| formula | symmetry | method | relative change in magnetic moment per unit volumetric strain, (dM/M)/(dV/V) | bulk modulus B [GPa] |
|---|---|---|---|---|
| La12Fe6Ge | Im-3 | DFT-r2SCAN | 0.77 | 35.8 |
| Mg2Co12P7 | P-6 | DFT-r2SCAN | 3.44 | 202 |
| Fe3Co5 | Cmmm | DFT-r2SCAN | 0.30 | 208 |
| Ba2Sr3Si4 | P2_1/c | DFT-r2SCAN | -0.24 | 33.6 |
| Heusler Ni2MnSn | Fm-3m | DFT-r2SCAN | 0.43 | 152 |
| Cr2AlB2 MAB phase | - | DFT-r2SCAN | 6.89 | 205 |
| Co2Ni3Pt3 | Immm | DFT-r2SCAN | 0.53 | 231 |
| ZrTi2Bi | Cmcm | DFT-r2SCAN | 1.53 | 106 |